Formula, Symmetry, Case, Functional, Remark, Result
ScZr2Bi, Cmcm, "(001) surface, 8.5 Å film", DFT-HSE06, -, work function Φ 3.66 eV
BaY3Ru, Pmma, "(001) surface, 13.3 Å film", DFT-r2SCAN, -, work function Φ 2.75 eV
ordered NbAs0.5P0.5, Pc, "Ta_Nb defect (next to 1 As and 5 P), site fraction 1/16", DFT-PBEsol, -, substitutional energy 0.18 eV
Bi1 S2 Sc1, C2/c, -, DFT (LDA), doubtful: it includes the strain energy of another functional's geometry, formation energy per atom -1.36 eV atom⁻¹